With r2SCAN, we obtain for an O atom (bonded to 1 In and 3 Ga; 3.10 Å from the defect) at an O vacancy (charge 0; the missing O was bonded to 3 In and 1 Zn; nearest metals In at 1.4 Å, In at 2.0 Å, In at 2.7 Å, Zn at 2.7 Å and Ga at 3.1 Å) in a-InGaZnO$_4$ (cooling rate 3 K/ps) (remark: not checked against measurements; a learned potential made the glass; it may ionize in a larger cell; with the core hole its sign may differ) an initial-state ΔBE(O 1s) vs. the O mean in the defect-free film of 0.30 eV and an initial-state ΔBE(O 1s) vs. the same atom without the defect of 0.00 eV.